r²SCAN on HSE06 geometries gives a pair made of interstitial sodium and substitutional zinc in diamond cubic Si (Fd-3m) (charge 0, spin 1/2, about Cs symmetry, nucleus: Si with 4 Si at 2.35 to 2.36 Å, 6.05 Å from the atom with the most spin) (remark: probably depends on the cell's size; the isotropic part lacks core polarization) an isotropic HFCC of ²⁹Si of -8.56 MHz and an anisotropic ²⁹Si hyperfine constant b (A∥ = a + 2b) of -3.59 MHz.
PBEsol on HSE06 geometries predicts that interstitial silver in β-Si<sub>3</sub>N<sub>4</sub> (charge 0, spin 1/2, about C3h symmetry, nucleus: Si with 4 N at 1.73 to 1.74 Å, 6.05 Å from the atom with the most spin, mean of 6 alike) (remark: the isotropic part lacks core polarization) has an isotropic HFCC of ²⁹Si of -3.30 MHz and an anisotropic ²⁹Si hyperfine constant b (A∥ = a + 2b) of -0.05 MHz.
PBEsol on HSE06 geometries gives a vanadium atom occupying a silicon lattice site in 4H-SiC (P6<sub>3</sub>mc) (4H polytype, charge 0, spin 1/2, on the quasi-cubic site of Si, about Cs symmetry, nucleus: Si with 4 C at 1.88 to 1.90 Å, 3.13 Å from the atom with the most spin) (remark: a mean over unlike nuclei or directions; not a gapped ground state in this method; the isotropic part lacks core polarization) an isotropic HFCC of ²⁹Si of -10.4 MHz and an anisotropic ²⁹Si hyperfine constant b (A∥ = a + 2b) of -0.45 MHz.
r²SCAN on HSE06 geometries gives a silver atom occupying a silicon lattice site in zinc-blende SiGe (an ordered alloy, charge -2, spin 1/2, about C1 symmetry, nucleus: Si with 4 Ge at 2.40 Å, 6.04 Å from the atom with the most spin) (remark: the isotropic part lacks core polarization) an isotropic HFCC of ²⁹Si of -16.5 MHz and an anisotropic ²⁹Si hyperfine constant b (A∥ = a + 2b) of -2.30 MHz.
PBEsol on HSE06 geometries gives an antimony atom occupying a hafnium lattice site in HfSiO<sub>4</sub> (I4<sub>1</sub>/amd) (charge 0, spin 1/2, about D2d symmetry, nucleus: Si with 4 O at 1.62 Å, 3.01 Å from the atom with the most spin, mean of 2 alike) (remark: this charge is never the stable one; the isotropic part lacks core polarization) an isotropic HFCC of ²⁹Si of 2.48 MHz and an anisotropic ²⁹Si hyperfine constant b (A∥ = a + 2b) of -0.61 MHz.
DD-PBE0 on HSE06 geometries gives a pair made of a phosphorus atom occupying a silicon lattice site and an aluminum atom occupying a silicon lattice site in sinoite (Si<sub>2</sub>N<sub>2</sub>O) (charge -1, spin 1/2, about C1 symmetry, nucleus: Si with 1 O at 1.62 Å and 3 N at 1.70 to 1.72 Å, 3.03 Å from the atom with the most spin) (remark: this charge is never the stable one; the isotropic part lacks core polarization) an isotropic HFCC of ²⁹Si of 8.34 MHz and an anisotropic ²⁹Si hyperfine constant b (A∥ = a + 2b) of -1.49 MHz.